DFT results

Q: What does DFT-PBE give for a substitutional Sb dopant (Sb(P)) in a sheet of phosphorus (P) (12.5% Sb-doped, at an in-plane biaxial strain of +0.8%)?
A: The height between the outermost atoms is 2.588 Å, the mean distance from the doped site to its 3 nearest neighbours is 2.559 Å and the change in area per atom is 0.000 %.

Q: What does DFT (r2SCAN) give for a neutral Ge vacancy (V(Ge)) in zinc blende SiGe (32-atom supercell, Ge-rich conditions)?
A: The formation energy is 4.2 eV.

Q: What does DFT-PBEsol give for the (100) Ni2Pd2PtFe surface (space group C2, No. 5) (slab thickness = 6.5 Å)?
A: The surface energy is 1.8 J/m².

Task: estimate the r2SCAN+rVV10 result for the (111) Rb2SbCl6 surface (space group Fm-3m, No. 225) (slab thickness = 17.5 Å).
Answer: work function 5.2 eV

Q: What does TPSS give for the neutral Sb self-interstitial (Sb(i)) in rhombohedral antimony (space group R-3m, No. 166) (32-site supercell)?
A: The density of states within about 0.4 eV of the Fermi level is 0.469 states/eV per atom.

Q: What does DFT-PBEsol give for Ga2TiHfAs2 (space group C2, No. 5) (remark: without LO-TO splitting)?
A: The highest zone-center phonon is 265 cm⁻¹.

Q: What does DFT-PBE give for tin disulfide (SnS2) (space group I41/amd, No. 141)?
A: The lattice constant a is 7.460 Å and the lattice constant c is 10.54 Å.

Q: What does vdW-DF2 give for copper chromium diselenide (CuCrSe2) (space group R3m, No. 160)?
A: The largest spin moment on one atom is 2.942 μB.

Q: What does HSE06@PBE give for a sheet of SnGeS4 (space group P2/m) (1 layer)?
A: The ionization energy is 7.1 eV.

Q: What does DFT (LDA) give for the (110) AlCu2Co2 surface (space group Imm2, No. 44) (slab thickness = 4.1 Å)?
A: The magnetic moment is 0.5 μB per atom.

Q: What does DFT (LDA) give for a sheet of ScSbSe2Te (space group R3m) (1 layer) (remark: doubtful)?
A: The ionization energy is 4.7 eV.

Q: What does PET-OMAD-S (machine-learned potential) give for ZrHfN (space group Pmn21, No. 31)?
A: The formation energy is -1.4 eV per atom.

Q: What does hybrid DFT (HSE06) give for a 2D sheet of MoWSe4 (space group Pmma, No. 51) (1L)?
A: The ionization energy is 5.6 eV.

Q: What does PBE+D3(BJ) give for a neutral Se antisite on the W site (Se(W)) (next to 5 Se and 1 Te) in Mo2W2Se7Te (space group Pm, No. 6) (24-atom cell, μi = μi(pure element))?
A: The formation energy is 4.4 eV.

Task: estimate the PBE+D3(BJ) result for TiHfSe4 (space group C2/m, No. 12).
Answer: volume 22 Å³ per atom

Task: estimate the PBE+D3(BJ) result for In-site Zn (Zn(In)) in CuAu-I ordered GaInAs2 (space group P-4m2, No. 115) (1 of 8 replaced) (remark: doubtful: it includes the strain energy of another functional's geometry).
Answer: substitution energy 0.3 eV

Task: estimate the PBE+D3(BJ) result for the (111) cubic silver oxide surface (slab thickness = 8.2 Å) (remark: doubtful: it includes the strain energy of another functional's geometry).
Answer: surface energy 0.7 J/m²

Task: estimate the DFT-PBEsol result for a neutral Ga antisite on the Sb site (Ga(Sb)) (site 4 of 5) in AlGaIn3Sb5 (space group R3m, No. 160) (40-atom cell, μi = μi(pure element)).
Answer: formation energy 1.3 eV

Task: estimate the DFT-PBE result for AgAuCu2Al8 (space group C222) (remark: doubtful: the cell and its end members may not have kept one structure).
Answer: energy of mixing from AuCuAl4 and AgCuAl4 in the Cmme structure -3.964 meV/atom

Task: estimate the PBE0@PBE result for a neutral P antisite on the Ga site (P(Ga)) in GaInPAs (space group R3m, No. 160) (28-site supercell).
Answer: calculated widest gap near the Fermi level 1.105 eV and calculated gap between filled and empty levels 1.105 eV

Q: What does DFT-PBEsol give for the (010) orthorhombic zinc germanium nitride surface (slab thickness = 12.8 Å)?
A: The mean distance to the nearest neighbour is 1.872 Å, the distance between the film's outermost nuclei is 11.58 Å and the shortest distance between two atoms is 1.760 Å.

Q: What does PBE+D3(BJ) give for Te substituting for Se in In2SeS (space group R3m) (1 in 7)?
A: The lattice constant a is 3.980 Å, the lattice constant c is 24.68 Å, the mean distance from the doped site to its 3 nearest neighbours is 2.805 Å and the change in volume per atom is 1.652 %.

Q: What does revPBE+D3(BJ) give for InTeI (space group P21/c, No. 14)?
A: The hole mass (harmonic mean over directions) is 0.562 m_e.

Q: What does EAM (force field) give for WMo5 (space group C2/m)?
A: The volume is 16 Å³ per atom.